EAM (force field) run on FePt3Ni2 in Cmmm, #65 finished: G_Hill = 55.11 GPa, VRH-averaged elastic modulus E = 152.2 GPa, Poisson's ratio from the Hill-averaged bulk and shear moduli = 0.381, longitudinal sound velocity v_l (polycrystalline) = 4.155 km s⁻¹, polycrystalline shear wave velocity = 1.825 km s⁻¹, Θ_D (elastic) = 263.0 K
PET-OMAD-S (machine-learned potential) run on Rb2TiClBr5 in I4mm finished: G_Hill = 7.34 GPa, VRH-averaged elastic modulus E = 18.72 GPa, C11 = 24.83 GPa, C12 = 6.12 GPa, C13 = 10.53 GPa, C33 = 20.73 GPa